Simulation summary

With HSE06 hybrid DFT, we obtain for Sr3As2F (C2/c) a calculated E<sub>gap</sub> of 1.56 eV.
With HSE06 hybrid DFT, we obtain for C<sub>5</sub>H<sub>11</sub>ClN<sub>4</sub>O (No. 4) a calculated E<sub>gap</sub> of 5.32 eV.